First-principles data

Na2PtSe2 (space group Cmc21), interstitial Pt / hybrid DFT (HSE06) (remark: further charges may be stable) / (+/0) donor level above the valence band 0.43 eV / (+/0) donor level below the conduction band 1.40 eV
Y2Ir3Si (space group R-3m) / DFT (r2SCAN) / Vzz at the Ir nucleus 23.2 ×10²¹ V/m² / Ir-site field-gradient asymmetry parameter 0.89 / magnitude of CQ(Ir) 458 MHz / max. NQR freq. (Ir) 258 MHz
Ba₂AuSi (space group Cmcm), 197Au Mössbauer spectrum / DFT (r2SCAN) / QS(Au) 0.78 mm/s / Vzz at the Au nucleus 6.65 ×10²¹ V/m² / Au-site field-gradient asymmetry parameter 0.82
double perovskite Sr₂YbIrO₆, 193Ir Mössbauer spectrum / DFT (r2SCAN) / Ir isomer shift δ (vs. Ir metal) 0.00 mm/s / QS(Ir) 1.86 mm/s / Vzz at the Ir nucleus 11.6 ×10²¹ V/m² / Ir-site field-gradient asymmetry parameter 0.50